YNi3Si2 (Cmmm) by HSE06 -> computed electronic band gap 0.00 eV
ordered Ti0.5Zr0.5B (Amm2) by HSE06 -> average volume per atom 12.0 Å³/atom
MnPSe4 (P-1) by HSE06 -> net magnetization 0.42 μB/atom
Pd2Ni4ZnCd5 (I4/mmm), at 1.5 GPa by HSE12s -> computed electronic band gap 0.00 eV
SrCaAu2Zn (Imm2), +2% uniaxial strain along [001], other dimensions held by HSE06 -> computed electronic band gap 0.00 eV
TaRhNi4 (F-43m), -1.5% equibiaxial strain in (001) by SevenNet-0 (machine-learned potential) -> average volume per atom 12.1 Å³/atom
BaMgAu2Si2 (P-3m1) by r2SCAN -> theoretical density 7.816 g/cm³, mean nearest-neighbour (NN) spacing 2.732 Å, lattice parameter a 4.347 Å, cell length c 7.940 Å, average nearest-neighbor distance at the 7-coordinate Si site 2.787 Å
B33 HfNi (Cmcm) by HSE06 -> computed electronic band gap 0.00 eV
SrCd2SnSi (I4mm) by LDA -> average volume per atom 23.6 Å³/atom
ordered Cd0.5Zn0.5Au (P4/mmm) by PBEsol -> enthalpy of formation -0.16 eV/atom
HfZr4WN6 (P3m1) by HSE06 (remark: doubtful: it includes the strain energy of another functional's geometry) -> enthalpy of formation -1.44 eV/atom
ZnCd3SeTe3 (Pmm2) by LDA -> enthalpy of formation -0.40 eV/atom
Ba2IrZnN (P4/mmm), -1% uniaxial strain along [110] by PBEsol -> DOS within ~0.2 eV of EF 0.442 states/eV per atom, strain-induced change in total energy 0.220 meV/atom, uniaxial stress (+ tensile, − compressive) -0.279 GPa
rubidium tribromide (P-1) by HSE06 -> computed electronic band gap 2.72 eV
MoNi5 (Cmmm) by r2SCAN -> largest Mo–ligand distance in the first coordination shell 2.526 Å
Mn2AsPSe8 (P-1) by r2SCAN -> net magnetization 0.40 μB/atom
NbAl7 (P2/m) by PBEsol -> GH 49.34 GPa, VRH-averaged elastic modulus E 127.5 GPa, ν (Hill average) 0.293, polycrystalline longitudinal elastic wave velocity vl 6.831 km/s, speed of sound (shear waves, polycrystal) 3.699 km/s, θD^el 485.5 K
Cu2InGaSe4 (I-42m) by SevenNet-l3i5 (machine-learned potential) -> lowest zone-centre optic mode frequency (negative when imaginary) 54.68 cm^-1
PtCu (P4/mmm) by LDA -> DOS within ~0.2 eV of EF 0.973 states/eV per atom, mean magnitude of the group velocity on the Fermi surface 3.854 10⁵ m/s
Al2GaAs3 (R3) by HSE06 -> computed electronic band gap 1.89 eV
In2GaNAs2 (P3m1) by N12 -> average volume per atom 21.7 Å³/atom
ScZn2SbO6 (R3), +1.2% uniaxial strain parallel to [0001] by HSE06 -> computed min. direct gap 4.481 eV
ZnCd3Se2Te2 (Cmm2) by PET-OMat-S (machine-learned potential) -> enthalpy of formation -0.54 eV/atom
In4GaAlAs6 (P3m1) by r2SCAN -> lowest zone-centre optic mode frequency (negative when imaginary) 30.83 cm^-1, average κL at 300 K 15.37 W m⁻¹ K⁻¹, lattice contribution to the thermal conductivity normal to the c axis at 300 K 17.56 W m⁻¹ K⁻¹, lattice thermal conductivity (κxx + κyy + κzz)/3 at 300 K with one isotope per element 15.42 W m⁻¹ K⁻¹